triclinic Ag8V7TcF48 [P-1] | r2SCAN meta-GGA | bulk modulus: 17 GPa
AgAl5S8 [F-43m] | r2SCAN meta-GGA | density: 3.20 g/cm³ | energy above competing phases: 27 meV/atom | cohesive energy: 4.30 eV/atom [measured: Ag0.5Al2.5S4 (alloy, spinel, Fd-3m): density = 3.26 g/cm³ (X-ray density)]
Nb6InBi [Pm-3], (321) surface | r2SCAN meta-GGA | work function: 3.82 eV
rhombohedral Sc8Ti9WB36 [R-3m] | r2SCAN meta-GGA | density: 4.60 g/cm³ | energy above competing phases: 4 meV/atom | cohesive energy: 6.65 eV/atom | states at Fermi level: 0.21 per eV per atom
triclinic KNa2BaFeTi3Si4O18 [P1], neutral Ti-site vacancy (V(Ti)) | r2SCAN+U | change of the net moment by a vacancy: 2 μB
orthorhombic Ca2SiO4 [Pbam] | HSE06 hybrid DFT | complexity factor of the electrons in HSE06: 1 | electron mass in HSE06, in the lightest direction: 0.39 mₑ | electron mass in HSE06, in the heaviest direction: 0.75 mₑ | least vertical distance from the electrons' band to the next, near its edge, in HSE06: 1.06 eV | assured complexity factor of the electrons in HSE06: 1 | assured density-of-states mass of the electrons in HSE06: 0.53 mₑ
RhNb31N32 [Pm-3m], (210) surface | r2SCAN meta-GGA (remark: perhaps lowered by a distortion) | surface energy: 1.48 J/m²
trigonal Bi4As2Se3 [P-3m1] | r2SCAN+D4 | density: 7.80 g/cm³ | energy above competing phases: 25 meV/atom | states at Fermi level: 0.08 per eV per atom
triclinic Mg3Mn5O4(BO3)4 [P1] | r2SCAN+U | density: 3.88 g/cm³ | energy above competing phases: -7 meV/atom
cubic Zr12Sn3MoO32 [I-43m] | r2SCAN meta-GGA | shear modulus: 49 GPa | Young's modulus: 138 GPa
K3Mg2F7 [I4/mmm], (001) surface | HSE06, as a correction to r2SCAN+rVV10 | ionisation energy by HSE06: 7.98 eV | electron affinity by HSE06 at the most stable face: -1.14 eV
cubic YZr3N4 [Pm-3m], interstitial Mg atom (Mg(i)) | r2SCAN meta-GGA | volume that one added Mg atom takes up: 18.3 Å³ | change of the cell's net moment with one Mg atom added: 0.00 μB
tetragonal MgHg2Cd2Se5 [I-4m2] | r2SCAN+rVV10 | bulk modulus: 53 GPa
Sc16Zr48C [I4/mmm], no spin | r2SCAN meta-GGA | density: 5.63 g/cm³ | cohesive energy: 5.28 eV/atom | states at Fermi level: 1.446 per eV per atom
tetragonal La4Pb2C [I4/mmm] | r2SCAN meta-GGA | shear modulus: 30 GPa | Young's modulus: 77 GPa
Na2SrMnV2O8 [P21/c], interstitial Al | r2SCAN+U | voltage for one added Al atom: 0.11 V | volume that one added Al atom takes up: 12.5 Å³ | change of the cell's net moment with one Al atom added: 1 μB
rhombohedral Mg16ZrSn15O48 [R3] | r2SCANh | net magnetic moment: 0.00 μB per atom
tetragonal Rh2ZnAl [P4/mmm] | r2SCAN meta-GGA | net magnetic moment: 0.00 μB per atom
TiRhAs [Pnma], (101) surface | r2SCAN meta-GGA | work function: 3.93 eV
cubic Nb6OsPt [Pm-3], (321) facet | r2SCAN meta-GGA | surface energy: 2.83 J/m²
Cu2Au6Ga [P42/mnm] | r2SCAN meta-GGA | formation energy: -0.07 eV per atom
monoclinic HfNb6Mo2 [C2/m], face: (3 1 0) | r2SCAN meta-GGA | surface energy of the lowest termination of (310): 2.19 J/m² | work function of the lowest termination of (310): 4.57 eV
tetragonal HgCd4S5 [I-4], neutral S-site vacancy (V(S)), S-rich regime | HSE06 hybrid DFT | formation energy: 2.39 eV
Sr2FeAlO6 [P4/mmm] | r2SCAN meta-GGA | density: 5.39 g/cm³ | energy above competing phases: 18 meV/atom | cohesive energy: 5.48 eV/atom | states at Fermi level: 0.25 per eV per atom
monoclinic Cd2P2O7 [C2/m], (110) facet | r2SCAN meta-GGA | semilocal electron affinity: 3.31 eV | semilocal ionisation energy: 7.05 eV
hexagonal FeInO3, start: r²SCAN | G0W0@r2SCAN | band gap by G0W0 from r2SCAN: 2.40 eV | least direct gap within one spin by G0W0 from r2SCAN: 2.41 eV | splitting of the conduction edge between the spins by G0W0 from r2SCAN: 0.00 eV | splitting of the valence edge between the spins by G0W0 from r2SCAN: 0.00 eV
MgGeTeO6 [P-31c], (0001) surface | r2SCAN+rVV10 | surface energy: 1.10 J/m²
rhombohedral Pd4Ag3 [R-3m], (10-14) facet | r2SCAN meta-GGA | surface energy: 1.35 J/m²
MgSeO3 [Pnma] | r2SCAN+rVV10 | formation energy: -1.81 eV per atom [measured: MgSeO3 (amorphous): formation enthalpy = -892.22 kJ/mol (298 K)]
trigonal AcHf2N3 [P-3m1], (01-13) facet | r2SCAN meta-GGA | work function: 2.27 eV
monoclinic SrMgP3O2N5 [P2_1/c] | r2SCAN meta-GGA | net magnetic moment: 0.00 μB per atom
rhombohedral Ni3Cu7 [R-3m] | r2SCAN+rVV10 (remark: the magnetic order is undecided) | largest atomic moment: 0.81 μB | magnetisation: 0.00 T | size of the spin polarisation at Fermi level: 0.00 % | lead of parallel spins over the best other order: -3 meV per magnetic atom